{"formula": "PtVSi (10-10)", "sg": "P63/mmc", "case": "7.3 Å thick film", "xc": "PBEsol", "density of states within about 0.2 eV of the Fermi energy [states/eV per atom]": 0.916, "max. atomic spin moment ms [μ_B]": 0.000}
{"formula": "anti-CdI2-type ditantalum carbide (10-10)", "case": "8.1 Å thick film", "xc": "PBE", "density of states within about 0.2 eV of the Fermi energy [states/eV per atom]": 0.859}
{"formula": "Ni3Al4 (001)", "sg": "C2/m", "case": "6.2 Å thick film", "xc": "RPBE", "density of states within about 0.2 eV of the Fermi energy [states/eV per atom]": 0.642}
{"formula": "Fe", "case": "(0001) film, about 10 Å thick, with Cu for the outermost Fe", "xc": "LDA", "remark": "doubtful", "density of states within about 0.2 eV of the Fermi energy [states/eV per atom]": 0.912}
{"formula": "Ni2Al5", "sg": "C2/m", "case": "(100) surface, 4.4 Å film", "xc": "LDA", "density of states within about 0.2 eV of the Fermi energy [states/eV per atom]": 0.592}
{"formula": "Ag2CuAl (100)", "sg": "I-4m2", "case": "5.7 Å thick film", "xc": "PBE", "density of states within about 0.2 eV of the Fermi energy [states/eV per atom]": 0.337}
{"formula": "Ti4CN (100)", "sg": "I-4m2", "case": "8.3 Å thick film", "xc": "vdW-DF-cx", "density of states within about 0.2 eV of the Fermi energy [states/eV per atom]": 0.542}
{"formula": "cadmium(II) selenide", "case": "slab model of the (110) surface, roughly 8 Å in thickness, outermost Se sites occupied by Te", "xc": "LDA", "density of states within about 0.2 eV of the Fermi energy [states/eV per atom]": 0.273}
{"formula": "PdPb2", "sg": "I4/mcm", "xc": "PBE", "density of states within about 0.2 eV of the Fermi energy [states/eV per atom]": 0.517}
{"formula": "CaAl2Si2", "case": "slab model of the (11-20) surface, roughly 8 Å in thickness, outermost Ca sites occupied by Y", "xc": "PBE", "density of states within about 0.2 eV of the Fermi energy [states/eV per atom]": 0.471}
{"formula": "beta-elemental tin (100)", "case": "17.5 Å thick film", "xc": "PBEsol", "density of states within about 0.2 eV of the Fermi energy [states/eV per atom]": 0.530}
{"formula": "BaFe2PAs (100)", "sg": "I4mm", "case": "7.7 Å thick film", "xc": "WC", "remark": "doubtful", "density of states within about 0.2 eV of the Fermi energy [states/eV per atom]": 1.521}
{"formula": "Sc3Al", "sg": "P63/mmc", "case": "(0001) surface, 5.0 Å film", "xc": "LDA", "density of states within about 0.2 eV of the Fermi energy [states/eV per atom]": 1.846}
{"formula": "LuAu2In", "sg": "Fm-3m", "case": "(110) surface, 9.8 Å film", "xc": "PBE", "density of states within about 0.2 eV of the Fermi energy [states/eV per atom]": 0.536}
{"formula": "TiSSe", "sg": "P3m1", "case": "2D sheet, 3 layers thick", "xc": "LDA", "density of states within about 0.2 eV of the Fermi energy [states/eV per atom]": 0.251}
{"formula": "WGeSi", "sg": "I4mm", "xc": "optB86b-vdW", "density of states within about 0.2 eV of the Fermi energy [states/eV per atom]": 0.142}